First-principles data

Calculations on C2H5 adlayer on the Ni(111) surface (0.85 nm² surface supercell) with rev-vdW-DF2 (remark: not checked against measurements) yield a mean formation energy per adsorbate (8.3 per nm², against CH4(g) and H2(g)) of 1.57 eV.

Calculations on diethylzinc adsorbed on a full inhibitor layer of (dimethylamino)trimethylsilane (bound by SiMe3(NMe2) + H* → SiC3H9* + C2H7N; 2.8 per nm²) on amorphous SiO2 surface bearing 4.1 OH groups per nm² (1.45 nm² supercell, gas pressure 10 Pa) with transition-state theory on r2SCAN+rVV10 (remark: not checked against measurements; one patch of a glass that a learned potential made; the slab has a lower form; with estimated vibrations) yield a log10 of the equilibrium fractional coverage by the intact molecule, ignoring reactions (250 °C) of -8.2.

With r2SCAN+rVV10, we obtain for HNEt2 adsorbed on hydroxylated anatase TiO2(001), with 4.7 terminal OH per nm² (coverage 0.78 × 10¹⁴ cm⁻², molecular state) (remark: the real surface's reconstruction is left out; at best metastable, as a reacted form is lower in r2SCAN+rVV10) a net Bader charge on the adsorbate of 0.15 e and a vacuum level shift on adsorption of -0.65 eV.

With PBEsol, we obtain for rutile TiO2 with 1 Zr for Ti in 8 formula units ((101) film clamped to the lattice of MoO2, space group P1) (remark: not checked against measurements; for one orientation of the dopants) a lowest zone-center optical phonon (24-atom cell, no LO-TO splitting) of 47 cm-1 and a highest zone-center optical phonon (24-atom cell, no LO-TO splitting) of 770 cm-1.

Calculations on Si vacancy in Pt2Si (I4/mmm) with r2SCAN + dilute-defect thermodynamics with r2SCAN vibrations (remark: this method missed its lab check on diffusion in compounds) yield a log10 of the equilibrium concentration per lattice site at 400 °C (stoichiometric crystal) of -9.3, a log10 of the equilibrium concentration per lattice site at 400 °C (0.2 at.% excess Pt) of -2.5 and a log10 of the equilibrium concentration per lattice site at 400 °C (0.2 at.% excess Si) of -21.3.

Calculations on orthorhombic Pca2₁ ZrO2 ((111) film, ε_biax = +2%, homogeneous ferroelectric switching with a tetragonal intermediate structure) with PBEsol (remark: the same calculation in r2SCAN+rVV10 missed its lab check; real films switch at far lower fields) yield an intrinsic coercive field from the path's steepest slope (forward) of 8.2 MV/cm and an intrinsic coercive field from the path's steepest slope (backward) of 8.2 MV/cm.

With HSE06, we obtain for a fluorine atom occupying a carbon lattice site neighboring fluorine in an interstitial position in 4H-SiC (P6_3mc) (4H polytype, charge +1, spin 1/2, on the quasi-cubic site of C, about C1 symmetry, nucleus: C with 4 Si at 1.88 to 1.89 Å, 6.52 Å from the atom with the most spin) (remark: probably depends on the cell's size) a principal ¹³C hyperfine value (smallest in size) of 16.5 MHz, a principal ¹³C hyperfine value (middle in size) of 16.5 MHz, a principal ¹³C hyperfine value (largest in size) of 18.8 MHz and a core-polarization part of the isotropic ¹³C hyperfine coupling of -0.40 MHz.

Calculations on gaseous InMe3(NHMe2)⁺ (doublet, cation of: (dimethylamine)trimethylindium) with ωB97X-D3(BJ) yield a zero-point energy of 5.468 eV.

Calculations on the Ga + Pt system (two neutral atoms in free space) (lowest state identified, spin-unrestricted SCF) with scalar-relativistic r2SCAN yield an expectation value of S² (1.4 Å apart) of 0.76, an expectation value of S² (1.5 Å apart) of 0.76, an expectation value of S² (1.6 Å apart) of 0.76, an expectation value of S² (1.8 Å apart) of 0.76 and an expectation value of S² (2 Å apart) of 0.76.

Calculations on YNi4Si (Cmmm) (a < b setting) with PBEsol (remark: not checked against measurements) yield a ballistic conductance per area (across the (001) plane) of 0.707 ×10¹⁵ S/m², a ballistic conductance per area (across the (100) plane) of 0.604 ×10¹⁵ S/m², a ballistic conductance per area (across the (010) plane) of 0.751 ×10¹⁵ S/m², a ballistic conductance per area (across the (110) plane) of 0.636 ×10¹⁵ S/m², a ballistic conductance per area (across the (101) plane) of 0.666 ×10¹⁵ S/m² and a ballistic conductance per area (across the (011) plane) of 0.741 ×10¹⁵ S/m².

Calculations on an O atom (bonded to 2 Ga and 1 Zn; 3.61 Å from the defect) at an O vacancy (charge 0; the missing O was bonded to 2 In and 2 Zn; nearest metals In at 1.7 Å, Zn at 2.1 Å, In at 2.2 Å, Zn at 2.6 Å and Ga at 3.2 Å) in amorphous phase of In-Ga-Zn-O with 3:1:1 cation stoichiometry with r2SCAN (remark: such values missed their lab check; a learned potential made the glass) yield a quadrupole coupling C_Q of ¹⁷O of 4.96 MHz and a field-gradient asymmetry η of 0.14.

Calculations on one Rh atom on free-standing monolayer 1T-PtS2 with one S vacancy in the upper face (where it lands from below) with r2SCAN+rVV10 yield a Bader charge of Rh of 0.42 e, a Hirshfeld moment of Rh of 0.83 μB, a net spin moment of 1 μB, a shortest Rh-S distance of 2.20 Å and a shortest Rh-Pt distance of 2.67 Å.

Calculations on LiIrSn4 (I4/mcm) (r2SCAN-relaxed structure) with LAK + Boltzmann transport with a constant mean free path (remark: the same calculation in r2SCAN missed its lab check; the mean Hall coefficient's sign depends on the scattering that is assumed; so anisotropic that a polycrystal's value can lie far from the mean) yield an ordinary weak-field Hall coefficient at 295 K (negative if electron-like) (field along a) of -9.15 ×10⁻¹⁰ m³/C, an ordinary weak-field Hall coefficient at 295 K (negative if electron-like) (field along c) of -30.7 ×10⁻¹⁰ m³/C and an ordinary weak-field Hall coefficient at 295 K (negative if electron-like) (averaged over directions) of -16.3 ×10⁻¹⁰ m³/C.

With r2SCAN+rVV10//rev-vdW-DF2, we obtain for the reaction HCOOH* → HCO* + OH* on Ru(0001) precovered with 9.8 CO per nm² (1.02 nm² cell) (remark: the same calculation in rev-vdW-DF2 missed its lab check on clean surfaces' barriers; the barrier may be too high, as the path starts above the reactants' lowest state) an activation barrier from the adsorbed reactant of 1.06 eV, a reverse activation barrier from the separately adsorbed products of 1.12 eV and an energy of the transition state less that on the clean surface, both relative to the gas of 0.44 eV.

Calculations on 2H-MoSe2 (P63/mmc) doped on the Mo site to Nb/(Nb + Mo) = 12.5% (2.0×10²¹ cm⁻³) (periodically doped bulk layered solid, neutral dopants, cell held at the pristine r2SCAN+rVV10 size and shape, no spin-orbit interaction) with r2SCAN on r2SCAN+rVV10 geometries (remark: the same calculation in HSE06 missed its lab check) yield an optical effective mass along c (undoped host with as many holes in rigid bands) of 1.53 m_e and an optical effective mass perpendicular to c (undoped host with as many holes in rigid bands) of 0.905 m_e.

Calculations on the reaction Si-Si + HF → Si-F + H-Si of one molecule with one Si-Si bond in hydrogenated amorphous silicon carbide (SiC:H) with 42% H (modelled as Si40C44H60) (at one 2.21 Å bond picked as typical, with the attacked Si bonded to 1 H, 2 C and 1 Si, and the leaving Si to 3 C and 1 Si at angles of 88°, 100° and 115° to the bond) with PBE0-D3(BJ) on r2SCAN+rVV10 geometries (remark: the glass is a bond-switching model) yield a calculated gap of the cell at Γ (before the molecule comes) of 4.32 eV and a calculated gap of the cell at Γ (with the molecule beside it, before it reacts) of 4.32 eV.

With r2SCAN, we obtain for Se on Si's site next to interstitial Cl in diamond cubic Si (Fd-3m) (charge +1, Cs symmetry) a bond length Cl-Si (at the defect, 64-site cell, one k-point) of 2.058 Å and a net spin moment of 0 μB.

With PW6B95-D3(BJ)//ωB97X-D3(BJ), we obtain for the gas-phase abstraction WF6 + H → WF5 + HF (remark: the same calculation in ωB97M-V missed its lab check on activation energies; strong spin-orbit coupling is left out) an activation enthalpy at 298 K (from separated reactants, doublet path) of 53.0 kJ/mol.

With r2SCAN-D4//ωB97X-D3(BJ), we obtain for the RhF⁻ + F dissociation channel of electron attachment to an isolated RhF2 molecule (remark: not checked against measurements; a ground state's spin is unsure; an electronic state is unsure) a thermochemical threshold energy at 0 K of 3.19 eV.

Calculations on an O atom (bonded to 2 In and 1 Ga; 2.65 Å from the defect) at an O vacancy holding one H (charge -1; as H on metal; the missing O was bonded to 1 In and 2 Zn; nearest metals Zn at 1.9 Å, In at 2.4 Å, Zn at 2.8 Å, Ga at 3.2 Å and Ga at 3.4 Å) in InGaZnO4 (amorphous, low density, 5.24 g/cm³) with LAK on r2SCAN geometries (remark: such values missed their lab check; a learned potential made the glass; metals trap two of the electrons, and in HSE06 such forms are almost never as stable as charge +1) yield a quadrupole coupling C_Q of ¹⁷O of 2.67 MHz.

Calculations on gaseous AlMe(NMe2)2 (name: bis(dimethylamido)(methyl)aluminium) with PBE0-D3(BJ)//ωB97X-D3(BJ) (remark: not checked against measurements) yield an adiabatic ionization energy of 7.36 eV.

With LAK on r2SCAN geometries, we obtain for a Ga atom (neighbours O at 1.82, 1.84, 1.85 and 1.89 Å; nearest metal Zn at 2.85 Å; 2.38 Å from the defect) at interstitial H (charge +1; as a hydroxyl; nearest metals Ga at 2.4 Å, Zn at 2.4 Å, Ga at 2.6 Å, In at 2.9 Å and Ga at 3.1 Å) in amorphous phase of In-Ga-Zn-O with 1:3:6 cation stoichiometry (remark: such values missed their lab check; a learned potential made the glass) a quadrupole coupling C_Q of ⁷¹Ga of 16.5 MHz and a field-gradient asymmetry η of 0.61.

Calculations on N on O's site next to Y on Hf's site in monoclinic HfO2 (P21/c) (charge +4, at a 3-fold site of O, C1 symmetry, local vibrational mode: the highest of 3, mainly a stretch of O-N) with RPBE at r2SCAN's lattice (remark: its lab check passed, but had no case like this) yield a harmonic wavenumber of 1296 cm-1.

Calculations on the Ru + Lu system (two neutral atoms in free space) (Φ = V/VC, with VC the bare-nucleus Coulomb repulsion, lowest electronic state found) with scalar-relativistic r2SCAN (remark: not checked against measurements) yield a screening function (0.35 Å apart) of 0.0811, a screening function (0.4 Å apart) of 0.0633, a screening function (0.45 Å apart) of 0.0497, a screening function (0.5 Å apart) of 0.0387, a screening function (0.6 Å apart) of 0.0243 and a screening function (0.7 Å apart) of 0.0160.